Relaxed structures from a DFT study of a vacancy of Ge in GeO2 (P3121)

They can include metastable forms and reference structures, such as a clean host or a free molecule. Learned potentials proposed many of the starting structures, and made any amorphous part.

A periodic cell (Ge41O84, charge -2), relaxed in HSE06:
125
Lattice="-2.4936 4.3191 -11.3491 12.4682 -4.3191 0 -9.9746 -8.6383 0" pbc="T T T"
Ge -6.104 -1.96 -11.288
Ge -1.155 -1.957 -11.303
Ge -3.765 2.65 -11.153
O -4.2 -4.635 -10.898
O 3.131 -0.505 -10.941
O -9.228 -4.694 -10.782
O 0.731 -4.748 -10.831
O -6.793 -0.446 -10.8
O -1.649 -0.374 -10.787
O 8.011 -0.241 -10.533
O -3.939 -7.268 -10.204
O 1.164 -7.398 -10.031
O -1.302 -3.054 -9.955
O 3.711 -3.038 -9.959
O 1.189 1.278 -10.042
O -6.187 -3.011 -9.909
O -3.753 1.374 -9.941
Ge -5.159 -4.347 -9.465
Ge 2.193 -0.045 -9.547
Ge -2.684 0.111 -9.465
Ge -10.206 -4.261 -9.388
Ge -0.252 -4.344 -9.44
Ge 4.725 -4.338 -9.399
Ge 6.889 0.333 -9.067
O -3.663 -1.263 -9.026
O 1.17 -1.34 -8.985
O -6.14 -5.668 -8.948
O -1.213 -5.672 -8.896
O 6.125 -1.254 -8.884
O -1.21 3.035 -8.888
O 3.702 -5.607 -8.835
O 3.181 0.328 -8.188
O -9.065 -3.917 -8.13
O -4.147 -3.885 -8.115
O 0.759 -3.908 -8.084
O 5.778 -3.902 -8.084
O -1.725 0.479 -8.052
O -1.698 -8.179 -7.981
O -4.177 -7.435 -7.661
Ge -5.809 -6.925 -7.747
Ge -3.521 -2.331 -7.668
Ge -0.758 -6.783 -7.59
Ge 1.384 -2.365 -7.593
Ge 6.361 -2.343 -7.572
Ge -1.083 2.003 -7.498
O 0.973 -7.1 -7.425
Ge 3.805 -6.684 -7.445
O 3.03 -2.607 -7.098
O -1.895 -2.547 -7.102
O 8.008 -2.532 -7.052
O -6.986 -2.617 -7.004
O 0.568 1.731 -7.025
O -6.67 -6.295 -6.307
O -4.403 -1.652 -6.331
O 0.501 -10.283 -6.168
O 0.568 -1.696 -6.204
O 2.944 -6.061 -6.095
O 5.529 -1.855 -6.119
O -0.724 -6.08 -5.999
Ge -8.333 -6.311 -5.777
Ge 1.146 -6.277 -5.771
Ge -5.941 -2.162 -5.708
Ge 3.875 -2.073 -5.669
Ge -1.077 -1.931 -5.692
Ge 8.818 -1.86 -5.666
O 3.525 -9.085 -5.212
O -1.705 -0.402 -5.15
O -1.843 -8.988 -5.136
O 3.265 -0.568 -5.082
O 5.937 -5.072 -4.898
O 1.137 -4.708 -4.864
O -5.655 -3.574 -4.743
O -3.752 -5.899 -4.568
O 1.208 -7.51 -4.486
O -8.56 -7.314 -4.361
O 3.759 -3.223 -4.383
O -1.218 -3.049 -4.378
O -4.141 -7.249 -4.252
O 8.703 -2.999 -4.346
Ge 2.334 -8.7 -3.978
Ge -2.862 -8.447 -3.832
Ge 4.788 -4.459 -3.757
Ge -0.132 -4.287 -3.779
Ge 9.72 -4.302 -3.815
Ge 2.277 -0.044 -3.756
Ge -4.874 -4.744 -3.748
O 1.357 -10.057 -3.458
O 8.731 -5.644 -3.312
O 6.081 -1.123 -3.307
O 3.744 -5.704 -3.184
O -1.207 -5.539 -3.24
O 1.123 -1.217 -3.204
O -6.213 -5.632 -3.102
O 3.169 -8.307 -2.48
O -1.852 -8.074 -2.463
O -3.993 -3.974 -2.452
O -6.728 -8.296 -2.354
O 10.66 -3.872 -2.411
O 5.723 -3.816 -2.436
O 0.57 -3.757 -2.262
Ge 1.379 -10.973 -1.986
Ge 6.28 -2.239 -1.98
Ge 3.806 -6.824 -1.866
Ge -1.147 -6.595 -1.886
Ge -3.581 -2.368 -1.915
Ge -6.121 -6.773 -1.796
Ge 1.182 -2.221 -1.765
O 7.953 -2.387 -1.551
O 2.995 -11.236 -1.407
O 5.45 -7.09 -1.37
O -4.476 -6.98 -1.283
O 0.469 -6.897 -1.328
O 2.853 -2.493 -1.342
O -1.992 -2.386 -1.25
O 0.496 -10.234 -0.676
O -4.543 -10.324 -0.563
O 7.902 -6.092 -0.613
O 2.986 -6.155 -0.488
O -6.99 -6.096 -0.454
O -2.006 -5.958 -0.51
O 0.384 -1.484 -0.406
Ge -1.14 -10.498 -0.143
Ge 3.815 -10.617 -0.003
Ge 6.301 -6.36 -0.033
Ge 3.797 -1.906 -0.008

A periodic cell (Ge41O84), relaxed in HSE06:
125
Lattice="-2.4936 4.3191 -11.3491 12.4682 -4.3191 0 -9.9746 -8.6383 0" pbc="T T T"
Ge -3.653 -6.269 -11.335
Ge 1.293 2.33 -11.305
O -2.156 1.755 -11.138
O 7.734 -2.136 -10.983
O -1.28 -0.586 -11.014
O -9.322 -4.753 -10.869
O 3.018 -0.423 -10.877
O -4.28 -4.739 -10.829
O 0.744 -4.719 -10.823
O 8.111 -0.772 -10.762
O -6.683 -0.299 -10.834
O -6.301 -2.95 -10.109
O -3.762 -7.355 -9.979
O -1.334 -3.162 -10.049
O 3.709 -2.953 -9.977
Ge -2.284 0.36 -9.995
O 1.323 -7.23 -9.947
O 1.224 1.394 -9.834
Ge 4.753 -4.245 -9.476
Ge -5.209 -4.148 -9.479
Ge -0.256 -4.376 -9.439
Ge -10.135 -4.218 -9.427
O -3.577 -0.735 -9.354
Ge 7.147 -0.067 -9.425
Ge 2.209 0.03 -9.401
O 3.747 -5.564 -8.969
O -1.247 -5.694 -8.919
O -6.192 -5.391 -8.762
O 1.203 -1.262 -8.836
O 6.03 -1.223 -8.793
O -11.212 -5.363 -8.734
O -1.661 0.653 -8.399
O -4.129 -3.409 -8.348
O 3.343 0.477 -8.16
O -1.712 -8.29 -8.147
O -9.026 -3.85 -8.144
O 0.701 -3.901 -8.066
O 5.675 -3.853 -8.05
Ge -3.514 -1.825 -7.953
Ge -1.085 -6.777 -7.569
Ge 3.955 -6.613 -7.591
Ge -6.076 -6.632 -7.548
Ge 1.334 -2.382 -7.511
Ge -1.064 2.034 -7.549
Ge 6.206 -2.314 -7.444
O -1.942 -2.216 -7.285
O -4.418 -6.842 -7.076
O -6.863 -2.498 -7.106
O 0.562 -6.958 -7.044
O 2.969 -2.621 -6.982
O 7.886 -2.516 -7.048
O 0.512 1.567 -6.979
O -4.405 -1.308 -6.521
O -1.915 -6.137 -6.179
O 3.053 -6.024 -6.221
O 10.465 -1.816 -6.16
O -6.948 -6.239 -6.09
O 0.503 -1.797 -6.099
O 5.354 -1.699 -6.053
Ge 6.542 -6.108 -5.823
Ge -3.563 -6.297 -5.66
Ge 1.421 -6.285 -5.681
Ge 8.808 -1.967 -5.68
Ge -1.192 -1.912 -5.744
Ge -8.594 -6.48 -5.586
Ge 3.727 -2.048 -5.516
O 3.207 -9.232 -5.224
O 5.821 -4.658 -5.184
O -1.763 -9.069 -5.131
O 0.811 -4.757 -5.114
O -4.095 -4.733 -5.138
O -1.691 -0.374 -5.118
O 2.924 -0.666 -4.859
O -1.38 -3.106 -4.473
O -5.964 -2.864 -4.446
O -3.813 -7.396 -4.334
O 1.32 -7.379 -4.329
O 8.666 -3.038 -4.314
O -8.846 -7.456 -4.156
O 3.662 -3.204 -4.226
Ge -2.791 -8.685 -3.775
Ge 2.269 -8.746 -3.85
Ge 4.802 -4.431 -3.79
Ge -0.306 -4.331 -3.846
Ge 9.756 -4.274 -3.775
Ge -5.094 -4.224 -3.81
O -1.278 -5.696 -3.365
Ge 2.052 -0.128 -3.438
O 3.854 -5.815 -3.347
O -6.218 -5.461 -3.309
O -3.677 -1.311 -3.287
O 1.182 -9.949 -3.234
O 6.166 -1.353 -3.249
O 3.373 -8.434 -2.535
O 0.984 -1.19 -2.532
O -1.828 -8.244 -2.396
O -6.709 -8.139 -2.36
O 5.738 -3.975 -2.391
O 0.501 -3.904 -2.364
O 10.679 -3.876 -2.365
O -4.16 -3.813 -2.383
Ge 3.978 -6.906 -2.002
Ge -1.139 -6.714 -1.955
Ge -6.112 -6.563 -1.96
Ge 1.359 -10.998 -1.855
Ge 6.308 -2.416 -1.875
Ge -3.695 -2.233 -1.816
O 0.5 -7.046 -1.475
O -4.459 -6.75 -1.468
O 5.607 -7.034 -1.428
Ge 1.096 -2.578 -1.41
O 7.953 -2.598 -1.352
O 2.994 -11.25 -1.325
O 2.83 -2.731 -1.201
O -2.096 -2.364 -0.999
O 3.115 -6.392 -0.601
O -1.952 -5.982 -0.596
O -6.962 -5.921 -0.577
O 7.839 -5.804 -0.566
O 0.495 -10.375 -0.476
O 5.411 -1.777 -0.525
Ge 1.461 -6.533 -0.122
Ge -3.605 -6.15 -0.078
Ge 3.897 -10.545 -0.011
Ge 6.252 -6.23 -0.019

A periodic cell (Ge41O84, charge -1, net moment 1 μB), relaxed in HSE06:
125
Lattice="-2.4936 4.3191 -11.3491 12.4682 -4.3191 0 -9.9746 -8.6383 0" pbc="T T T"
O -1.918 2.034 -11.282
O -4.658 2.258 -11.066
O -1.531 -0.491 -11.007
O -9.267 -4.737 -10.86
O 8.085 -0.665 -10.876
O 3.067 -0.419 -10.851
O -4.252 -4.721 -10.828
O 0.753 -4.724 -10.838
O -6.688 -0.328 -10.835
O -3.778 -7.337 -9.99
O 1.3 -7.266 -9.963
O -1.318 -3.114 -10.011
O -6.249 -2.956 -10.048
O 3.714 -2.98 -9.978
Ge -2.588 0.453 -9.95
O 1.219 1.385 -9.888
Ge -0.245 -4.349 -9.459
Ge 4.758 -4.271 -9.472
Ge -5.195 -4.204 -9.451
Ge 7.155 -0.051 -9.478
Ge -10.169 -4.272 -9.448
Ge 2.192 0.035 -9.412
O -3.645 -1 -9.206
O 3.751 -5.585 -8.962
O -1.239 -5.675 -8.948
O -6.218 -5.48 -8.852
O 1.195 -1.27 -8.861
O 6.077 -1.255 -8.862
O -11.248 -5.391 -8.727
O -1.667 0.558 -8.386
O -1.731 -8.274 -8.179
O -9.069 -3.874 -8.153
O -4.17 -3.634 -8.183
O 0.738 -3.908 -8.091
O 5.688 -3.865 -8.057
O 3.293 0.46 -8.129
Ge -3.534 -2.025 -7.833
Ge -1.101 -6.761 -7.6
Ge 3.932 -6.651 -7.592
Ge -6.105 -6.639 -7.562
Ge -1.095 1.958 -7.585
Ge 1.338 -2.378 -7.529
Ge 6.253 -2.325 -7.496
O -1.956 -2.428 -7.166
O 0.537 -6.968 -7.061
O -4.452 -6.856 -7.07
O -6.895 -2.536 -7.075
O 7.924 -2.527 -7.077
O 2.985 -2.605 -7.023
O 0.518 1.61 -7.007
O -4.399 -1.483 -6.378
O -1.94 -6.124 -6.212
O 3.03 -6.044 -6.228
O 10.486 -1.836 -6.164
O -6.963 -6.144 -6.13
O 0.518 -1.792 -6.112
O 5.405 -1.693 -6.112
Ge 6.496 -6.173 -5.763
Ge -3.581 -6.28 -5.677
Ge 1.393 -6.286 -5.702
Ge -1.167 -1.952 -5.703
Ge 8.829 -1.971 -5.699
Ge -8.607 -6.408 -5.622
Ge 3.77 -2.007 -5.584
O 3.214 -9.168 -5.198
O -1.751 -9.072 -5.154
O 0.778 -4.751 -5.174
O 5.788 -4.699 -5.164
O -4.114 -4.727 -5.124
O -1.704 -0.395 -5.146
O 3.033 -0.568 -4.976
O -1.316 -3.068 -4.365
O -6.064 -2.926 -4.385
O -3.787 -7.377 -4.341
O 1.278 -7.36 -4.334
O 3.68 -3.143 -4.278
O 8.66 -3.043 -4.336
O -8.796 -7.407 -4.205
Ge -2.766 -8.671 -3.793
Ge 2.253 -8.702 -3.831
Ge 4.774 -4.389 -3.782
Ge -5.12 -4.251 -3.787
Ge -0.228 -4.316 -3.812
Ge 9.745 -4.288 -3.806
Ge 2.117 -0.1 -3.553
O -1.228 -5.67 -3.343
O 3.788 -5.733 -3.3
O 8.754 -5.621 -3.3
O -6.201 -5.515 -3.281
O 6.18 -1.327 -3.26
O 1.185 -9.937 -3.243
O 1.062 -1.229 -2.775
O 3.309 -8.348 -2.493
O -6.688 -8.167 -2.391
O -1.797 -8.233 -2.419
O 0.695 -3.918 -2.414
O 5.743 -3.941 -2.404
O 10.683 -3.875 -2.41
O -4.172 -3.82 -2.377
Ge 1.361 -11.005 -1.877
Ge 3.89 -6.814 -1.94
Ge -1.113 -6.705 -1.947
Ge -6.096 -6.612 -1.929
Ge 6.314 -2.385 -1.879
Ge -3.69 -2.236 -1.837
Ge 1.213 -2.5 -1.504
O 2.999 -11.243 -1.354
O 0.503 -7.053 -1.422
O 5.529 -6.999 -1.398
O -4.452 -6.808 -1.412
O 2.983 -2.654 -1.359
O 7.969 -2.576 -1.378
O -2.063 -2.308 -1.079
O -6.963 -5.96 -0.564
O -1.955 -5.975 -0.606
O 7.841 -5.843 -0.569
O 0.505 -10.397 -0.486
O 3.042 -6.264 -0.542
O 5.465 -1.753 -0.501
Ge 1.375 -6.402 -0.051
Ge -1.154 -10.574 -0.001
Ge 3.886 -10.566 -0.014
Ge -3.58 -6.182 -0.04
Ge 6.252 -6.241 -0.007
Ge 3.806 -1.975 0.001

A periodic cell (Ge41O84), relaxed in HSE06:
125
Lattice="-2.4936 4.3191 -11.3491 12.4682 -4.3191 0 -9.9746 -8.6383 0" pbc="T T T"
Ge -3.714 -6.237 -11.334
Ge 1.387 -6.242 -11.334
O 0.762 -4.691 -10.852
O -6.785 -0.407 -10.911
O -1.805 -0.401 -10.948
O 3.257 -0.433 -10.925
O -4.226 -4.668 -10.8
O -8.955 -4.658 -10.686
O -4.134 1.187 -10.226
O 1.093 1.235 -10.079
O -3.992 -7.303 -9.964
O -1.241 -2.958 -9.976
O 3.749 -2.995 -9.966
O 1.308 -7.273 -9.946
O -6.228 -2.914 -9.948
Ge 2.206 0.025 -9.613
Ge -2.823 0.087 -9.637
Ge -10.113 -4.272 -9.471
Ge 4.776 -4.306 -9.485
Ge -0.193 -4.242 -9.471
Ge -5.196 -4.197 -9.433
O 1.268 -1.298 -8.982
O -3.76 -1.228 -8.968
O 3.78 -5.595 -8.9
O -11.238 -5.467 -8.894
O -1.209 -5.543 -8.912
O -6.237 -5.46 -8.847
O 6.012 -1.09 -8.624
Ge -3.493 -8.085 -8.542
O 3.28 0.459 -8.271
O -1.859 0.558 -8.261
O 5.834 -3.872 -8.168
O 0.809 -3.873 -8.097
O -4.147 -3.821 -8.096
O -1.858 -8.038 -8.011
O -9.206 -3.871 -8.02
Ge -6.209 -6.663 -7.636
Ge -3.541 -2.266 -7.589
Ge 1.443 -2.332 -7.601
Ge -1.136 2.005 -7.634
Ge 3.939 -6.679 -7.546
Ge -1.024 -6.572 -7.537
Ge 6.351 -2.382 -7.474
O -4.419 -7.052 -7.205
O 8.022 -2.584 -7.072
O -1.903 -2.512 -7.066
O 3.095 -2.536 -7.107
O 0.502 1.692 -7.095
O 0.567 -6.93 -7.008
O -6.884 -2.613 -7.039
O -6.957 -6.19 -6.161
O 3.091 -6.036 -6.162
O -1.968 -5.938 -6.202
O 10.516 -1.788 -6.175
O -4.396 -1.682 -6.183
O 0.605 -1.715 -6.2
O 5.555 -1.849 -6.024
Ge -8.643 -6.37 -5.676
Ge -3.558 -6.325 -5.677
Ge 6.432 -6.265 -5.668
Ge -1.03 -1.956 -5.66
Ge 1.464 -6.293 -5.641
Ge 8.886 -2.056 -5.645
Ge 3.868 -2.02 -5.634
O -4.352 -4.864 -5.254
O 0.799 -4.77 -5.157
O 5.759 -4.758 -5.162
O -1.751 -9.181 -5.099
O 3.262 -9.151 -5.114
O 3.295 -0.466 -5.116
O -1.63 -0.431 -5.091
O -3.759 -7.458 -4.405
O 3.642 -3.194 -4.389
O -8.78 -7.452 -4.326
O 1.287 -7.382 -4.297
O 8.737 -3.163 -4.309
O -1.187 -3.057 -4.32
O -6.147 -3.017 -4.294
Ge -5.195 -4.367 -3.787
Ge 4.778 -4.355 -3.762
Ge -0.155 -4.338 -3.762
Ge 2.25 -0.079 -3.769
Ge -2.764 -8.752 -3.748
Ge 2.273 -8.702 -3.747
Ge 9.811 -4.402 -3.725
O 3.788 -5.699 -3.273
O -6.24 -5.649 -3.271
O -1.217 -5.634 -3.28
O 1.284 -1.422 -3.262
O 1.199 -9.951 -3.188
O -3.543 -1.47 -3.181
O 6.107 -1.301 -3.17
O -4.121 -4.02 -2.459
O 5.887 -3.963 -2.488
O 3.273 -8.277 -2.39
O -6.776 -8.236 -2.389
O -1.765 -8.235 -2.425
O 0.847 -3.974 -2.395
O 10.719 -3.928 -2.321
Ge 1.732 -2.531 -1.963
Ge -6.126 -6.711 -1.888
Ge -1.124 -6.707 -1.912
Ge 3.889 -6.733 -1.883
Ge 1.338 -11.021 -1.816
O 3.469 -2.772 -1.776
Ge -3.505 -2.524 -1.79
Ge 6.195 -2.393 -1.784
O -4.478 -6.953 -1.395
O 0.505 -6.987 -1.375
O 5.528 -6.994 -1.365
O 2.986 -11.225 -1.323
O 7.898 -2.538 -1.343
O -1.894 -3.039 -1.165
O -1.986 -6.064 -0.545
O 8.055 -6.122 -0.5
O -6.962 -6.001 -0.54
O 3.004 -6.046 -0.546
O 0.46 -10.464 -0.412
O 1.679 -1.882 -0.359
O 5.38 -1.801 -0.393
Ge 3.565 -1.959 -0.119
Ge -3.632 -6.26 -0.04
Ge 1.356 -6.257 -0.039
Ge 6.392 -6.298 -0.025
O -1.394 -2.36 -0.029

A periodic cell (Ge41O84, charge -1, net moment 1 μB), relaxed in HSE06:
125
Lattice="-2.4936 4.3191 -11.3491 12.4682 -4.3191 0 -9.9746 -8.6383 0" pbc="T T T"
Ge 1.317 -6.306 -11.301
Ge -6.093 -1.971 -11.297
Ge -1.146 -1.925 -11.34
Ge -3.769 2.608 -11.179
O -4.219 -4.656 -10.919
O 3.158 -0.488 -10.931
O -9.195 -4.7 -10.775
O 0.731 -4.74 -10.831
O -6.746 -0.433 -10.83
O -1.659 -0.349 -10.822
O 7.993 -0.279 -10.579
O -3.974 -7.309 -10.239
O -1.29 -3.003 -9.979
O 3.735 -3.037 -9.971
O 1.212 1.285 -10.029
O 1.199 -7.342 -9.91
O -6.179 -3.011 -9.908
O -3.762 1.361 -9.941
Ge -5.149 -4.351 -9.471
Ge -0.258 -4.299 -9.46
Ge 2.218 -0.038 -9.534
Ge -2.677 0.106 -9.472
Ge -10.201 -4.298 -9.41
Ge 4.777 -4.319 -9.435
Ge 6.882 0.289 -9.133
O -1.265 -5.614 -8.959
O -3.65 -1.269 -9.026
O 1.182 -1.327 -8.981
O -6.139 -5.658 -8.931
O 3.782 -5.633 -8.892
O 6.11 -1.277 -8.887
O -1.211 3.018 -8.891
O 3.211 0.325 -8.176
O -1.687 -8.163 -8.067
O -4.106 -3.902 -8.141
O 0.743 -3.897 -8.091
O 5.802 -3.918 -8.089
O -1.714 0.469 -8.058
O -9.211 -3.889 -8.038
O -4.138 -7.414 -7.684
Ge -5.781 -6.923 -7.744
Ge -3.484 -2.35 -7.682
Ge -1.082 -6.641 -7.551
Ge 1.382 -2.359 -7.594
Ge 6.372 -2.356 -7.568
Ge 3.945 -6.7 -7.528
Ge -1.072 1.988 -7.494
O -1.856 -2.55 -7.116
O 3.027 -2.622 -7.106
O 8.026 -2.511 -7.061
O 0.583 -6.842 -7.045
O -6.889 -2.689 -7.046
O 0.585 1.734 -7.029
O -6.644 -6.31 -6.296
O -4.347 -1.701 -6.315
O 0.52 -10.272 -6.168
O 3.105 -6.022 -6.16
O 0.583 -1.709 -6.183
O -1.729 -5.861 -6.103
O 5.534 -1.884 -6.114
Ge -8.306 -6.342 -5.774
Ge 1.462 -6.279 -5.65
Ge -5.892 -2.194 -5.709
Ge 3.876 -2.102 -5.676
Ge -1.073 -1.917 -5.695
Ge 8.833 -1.847 -5.669
O -8.903 -4.791 -5.187
O -1.705 -0.391 -5.159
O -1.83 -8.966 -5.148
O 3.285 -0.602 -5.062
O 5.939 -5.092 -4.958
O 0.868 -4.759 -5.049
O -5.692 -3.591 -4.712
O -3.807 -5.931 -4.534
O 1.381 -7.473 -4.389
O -8.551 -7.342 -4.36
O 3.727 -3.304 -4.433
O -1.24 -3.02 -4.358
O 8.714 -2.985 -4.349
O -4.182 -7.284 -4.228
Ge 2.435 -8.768 -3.899
Ge -2.881 -8.471 -3.84
Ge 4.804 -4.496 -3.792
Ge -0.205 -4.28 -3.76
Ge 9.717 -4.302 -3.82
Ge -4.912 -4.763 -3.716
Ge 2.287 -0.07 -3.748
O 1.394 -10.073 -3.415
O -1.207 -5.596 -3.269
O 8.724 -5.643 -3.321
O 6.078 -1.165 -3.337
O 3.765 -5.768 -3.24
O 1.127 -1.243 -3.206
O -6.252 -5.639 -3.059
O -1.857 -8.109 -2.475
O -3.994 -3.981 -2.457
O 5.712 -3.848 -2.46
O 3.256 -8.356 -2.412
O 10.664 -3.896 -2.412
O -6.736 -8.321 -2.335
O 0.649 -3.806 -2.322
Ge 6.279 -2.271 -2.003
Ge 1.382 -11.012 -1.948
Ge 3.847 -6.825 -1.862
Ge -1.147 -6.639 -1.891
Ge -3.575 -2.374 -1.929
Ge -6.136 -6.797 -1.769
Ge 1.199 -2.249 -1.773
O 7.952 -2.415 -1.58
O 5.495 -7.049 -1.377
O 0.485 -6.895 -1.359
O 2.982 -11.293 -1.33
O -4.481 -6.991 -1.279
O 2.865 -2.514 -1.338
O -1.973 -2.428 -1.286
O 0.48 -10.252 -0.668
O -4.532 -10.342 -0.583
O 7.945 -6.086 -0.604
O 2.998 -6.12 -0.521
O -1.993 -5.983 -0.522
O -6.995 -6.136 -0.413
O 0.39 -1.532 -0.412
Ge -1.163 -10.521 -0.162
Ge 6.34 -6.334 -0.029
Ge 3.818 -1.924 -0.013

A periodic cell (Ge41O84, charge -3, net moment 1 μB), relaxed in HSE06:
125
Lattice="-2.4936 4.3191 -11.3491 12.4682 -4.3191 0 -9.9746 -8.6383 0" pbc="T T T"
Ge -6.103 -1.964 -11.291
Ge -1.155 -1.96 -11.306
Ge -3.766 2.644 -11.158
O -4.198 -4.638 -10.896
O 3.134 -0.504 -10.94
O -9.228 -4.696 -10.785
O 0.731 -4.75 -10.832
O -6.795 -0.449 -10.802
O -1.652 -0.374 -10.792
O 8.011 -0.244 -10.537
O -3.946 -7.279 -10.21
O 1.157 -7.406 -10.033
O -1.307 -3.058 -9.957
O 3.702 -3.043 -9.96
O 1.191 1.277 -10.037
O -6.191 -3.017 -9.911
O -3.761 1.367 -9.943
Ge -5.163 -4.354 -9.465
Ge 2.194 -0.049 -9.543
Ge -2.69 0.103 -9.466
Ge -10.211 -4.27 -9.39
Ge -0.257 -4.35 -9.441
Ge 4.718 -4.345 -9.401
Ge 6.889 0.324 -9.071
O -6.143 -5.68 -8.951
O -3.67 -1.274 -9.031
O 1.168 -1.346 -8.985
O -1.219 -5.682 -8.9
O 6.121 -1.263 -8.888
O -1.212 3.019 -8.894
O 3.693 -5.618 -8.841
O 3.186 0.317 -8.183
O -9.069 -3.93 -8.129
O -4.152 -3.897 -8.11
O 0.755 -3.919 -8.08
O 5.773 -3.914 -8.083
O -1.695 -8.194 -7.983
O -1.727 0.463 -8.05
O -4.169 -7.44 -7.664
Ge -5.805 -6.931 -7.743
Ge -3.522 -2.34 -7.669
Ge -0.761 -6.793 -7.593
Ge 1.385 -2.375 -7.593
Ge 6.362 -2.354 -7.574
Ge -1.079 1.989 -7.499
O 0.971 -7.108 -7.425
Ge 3.803 -6.693 -7.448
O -1.894 -2.558 -7.103
O 3.033 -2.619 -7.099
O 8.012 -2.541 -7.058
O -6.985 -2.62 -7.011
O 0.577 1.72 -7.03
O -6.659 -6.296 -6.301
O -4.4 -1.657 -6.33
O 0.507 -10.285 -6.169
O 0.571 -1.701 -6.201
O 2.942 -6.065 -6.099
O 5.532 -1.858 -6.12
O -0.728 -6.083 -6.005
Ge -8.329 -6.313 -5.777
Ge 1.143 -6.281 -5.774
Ge -5.944 -2.161 -5.708
Ge 3.875 -2.074 -5.67
Ge -1.077 -1.932 -5.692
Ge 8.82 -1.862 -5.669
O 3.522 -9.084 -5.215
O -1.705 -0.402 -5.15
O -1.846 -8.986 -5.143
O 3.263 -0.564 -5.09
O 5.929 -5.06 -4.914
O 1.133 -4.709 -4.868
O -5.67 -3.572 -4.733
O -3.761 -5.908 -4.577
O 1.202 -7.511 -4.485
O -8.565 -7.316 -4.358
O 3.753 -3.216 -4.374
O -1.223 -3.053 -4.377
O -4.153 -7.258 -4.264
O 8.693 -3.003 -4.347
Ge 2.328 -8.706 -3.979
Ge -2.868 -8.451 -3.837
Ge 4.784 -4.46 -3.758
Ge -0.136 -4.292 -3.78
Ge 9.711 -4.309 -3.815
Ge 2.274 -0.05 -3.758
Ge -4.884 -4.753 -3.749
O 1.345 -10.062 -3.459
O 8.721 -5.656 -3.317
O 6.075 -1.131 -3.312
O 3.741 -5.713 -3.191
O -1.21 -5.548 -3.245
O 1.121 -1.231 -3.21
O -6.225 -5.647 -3.105
O 3.164 -8.317 -2.478
O -1.859 -8.083 -2.462
O -6.73 -8.313 -2.351
O -3.997 -3.992 -2.447
O 10.654 -3.883 -2.406
O 5.722 -3.826 -2.432
O 0.571 -3.77 -2.261
Ge 1.378 -10.982 -1.987
Ge 6.281 -2.245 -1.982
Ge 3.807 -6.831 -1.869
Ge -1.147 -6.604 -1.889
Ge -3.583 -2.38 -1.917
Ge -6.123 -6.786 -1.795
Ge 1.184 -2.231 -1.766
O 7.956 -2.389 -1.556
O 2.999 -11.244 -1.413
O 5.456 -7.092 -1.377
O -4.472 -6.988 -1.288
O 0.473 -6.904 -1.334
O 2.856 -2.506 -1.341
O -1.989 -2.394 -1.257
O 0.502 -10.239 -0.671
O -4.539 -10.325 -0.562
O 7.909 -6.097 -0.607
O 2.99 -6.154 -0.489
O -2.002 -5.96 -0.511
O -6.985 -6.102 -0.448
O 0.387 -1.49 -0.406
Ge -1.138 -10.503 -0.144
Ge 3.815 -10.622 -0.004
Ge 6.303 -6.362 -0.034
Ge 3.8 -1.91 -0.008
